At the transition-state theory on optB88-vdW//r²SCAN+rVV10 level, the reaction O-H* + RuO4 → O-RuO3(OH)* at a full inhibitor layer of 2,2,6,6-tetramethyl-3,5-heptanedione (enol) (bound by Hthd + OH* → C11H19O2* + H2O; 1.4 per nm²), less one molecule per cell, on amorphous SiO2 with 4.1 OH per nm² (1.45 nm² cell, gas at 10 Pa) (remark: not checked against measurements; one patch of a glass that a learned potential made; the product can fall back, so it assumes a further step that takes 1 s; the slab has a lower form; with estimated vibrations) shows a log10 of the site-normalized net reaction rate in s⁻¹ at 150 °C, with competing channels neglected of -18.4, a log10 of the site-normalized net reaction rate in s⁻¹ at 250 °C, with competing channels neglected of -17.2 and a log10 of the site-normalized net reaction rate in s⁻¹ at 350 °C, with competing channels neglected of -16.4.